Crystal & Symmetry & Theory & Result \\
\hline
Lu2Si2O7 & P21/c & r2SCAN & hole effective mass at 23 degrees from the crystallographic c direction 1.6 m0; m_h at 23° to the (100) plane normal 4.6 m0; hole effective mass along the b axis 5.4 m0 \\
monoclinic rubidium thallium bromide (RbTl₃Br₆) & P2₁/c & r2SCAN+rVV10 & m_h at 7° to the (100) plane normal 1.7 m0; hole effective mass along the b axis 2.2 m0; hole effective mass at 7 degrees from the crystallographic c direction 5.5 m0 \\
triclinic C₁₀H₁₀Br₄I₂N₂O₂U & P1̄ & r2SCAN+rVV10 & hole effective mass at 8 degrees from the crystallographic c direction 6.1 m0; m_h at 15° to the (100) plane normal 20 m0; hole effective mass at 7° from the normal to the ac plane 23 m0 \\
monoclinic cesium lanthanum erbium telluride (Cs₃La₂ErTe₆) & C2/m & r2SCAN+rVV10 & hole effective mass along the a axis 0.52 m0; hole effective mass along the b axis 0.54 m0; effective mass of holes along c* 3.0 m0 \\
orthorhombic CuScOS & P222₁ & r2SCAN & m_h* along c 1.2 m0; hole effective mass along the a axis 1.5 m0; hole effective mass along the b axis 5.7 m0 \\
monoclinic potassium holmium scandium telluride (K₂HoScTe₄) & P2/m & r2SCAN+rVV10 & hole effective mass along the a axis 0.33 m0; hole effective mass along the b axis 0.34 m0; effective mass of holes along c* 2.4 m0 \\
Fr3NbF7 & Cm & r2SCAN & hole effective mass along the b axis 36 m0 \\
RbK2Tl3I6 & C2/m & r2SCAN+rVV10 & hole mass m_h at 16 degrees from [101̄] 1.2 m0; hole effective mass along the b axis 2.5 m0; hole mass m_h at 25 degrees from [101] 2.9 m0 \\
NaTaOCl4 & C2 & r2SCAN+rVV10 & m_h* along c 1.2 m0; m_h* normal to the bc plane 11 m0; hole effective mass along the b axis 35 m0 \\
GaTiVO6 & P42nm & r2SCAN & m_h* (ab plane) 1.7 m0; m_h* along c 2.8 m0 \\
trigonal strontium manganese antimonide (SrMn₂Sb₂) & P3̄m1 & r2SCAN+rVV10 & m_h* (ab plane) 0.31 m0; m_h* along c 1.4 m0 \\
monoclinic bismuth pyrotitanate (Bi₂Ti₂O₇) & C2/m & r2SCAN & m_h* (29° from c*) 0.86 m0; effective mass of holes at 29° to the a-axis 2.8 m0; hole effective mass along the b axis 8.5 m0 \\